Computed values

CsRb2InBr2Cl2 in P2/m, no. 10 by vdW-DF-cx (remark: doubtful) => hole eff. mass (directional harmonic avg.) 1.999 m0
Pb4CdSTe4 in R-3m, no. 166, ε_[1-100] = +2%, uniaxial by r²SCAN0+SOC => mean atomic volume 31 Å³ per atom
Cs2RbIrO6 in Fm-3m, no. 225 by MACE-MPA-0+D3(BJ) (machine-learned potential) => polycrystalline longitudinal sound velocity 2.834 km s⁻¹, S-wave velocity of the polycrystalline material 1.299 km s⁻¹, Debye temperature (elastic) 161.1 K
MgLaNi2Sb2 in P-3m1, no. 164 by SevenNet-0 (machine-learned potential) (remark: without LO-TO splitting) => highest Γ-point phonon frequency 226 cm^-1
Y2NBi in P4/nmm, no. 129, +2% biaxial strain parallel to (110) by optB86b-vdW => mean atomic volume 24 Å³ per atom
W2Se3Te in P3m1, no. 156, -1.5% biaxial strain parallel to (0001) by DFT-LDA => strain energy 6.888 meV per atom, mean in-plane stress σ∥ (positive = tensile) -3.565 GPa
LiGeP in P3m1, no. 156 by HSE => computed lowest direct band-gap energy E_dir 2.359 eV
Mg2Zn2S3Te in Amm2, no. 38, pressurized to 1 GPa by HSE => unit cell dimension a 4.006 angstrom, unit-cell edge length b 8.105 angstrom, c-axis lattice parameter 11.44 angstrom, mass per unit volume 3.606 g/cm3, mean distance to the closest neighbouring atom 2.422 angstrom, minimum first-shell distance around S 2.373 angstrom
YSi2TaS8 in I-4m2, no. 119 by GGA-PBEsol => hole eff. mass (directional harmonic avg.) 0.985 m0, Voigt–Reuss–Hill shear modulus 36.86 GPa, Young's modulus E in the Hill approximation 96.81 GPa, C11 144.7 GPa, C12 28.84 GPa
CdZn2HgSe3Te in Cm by r²SCAN => mass per unit volume 6.145 g/cm3, mean distance to the closest neighbouring atom 2.540 angstrom, unit cell dimension a 15.78 angstrom, unit-cell edge length b 4.225 angstrom, c-axis lattice parameter 7.383 angstrom, lattice angle β of the conventional cell 117.4 deg
selenium trioxide in Pnna, no. 52 by r²SCAN => average high-frequency dielectric constant 4.707, directionally averaged long-wavelength refractive index 2.170
tin disulfide in R-3m, no. 166 by HSE06+D3(BJ) => computed band-gap energy 2.3 eV [experiment: SnS2 (CdI2 type, berndtite, P-3m1): band gap = 2.2 eV]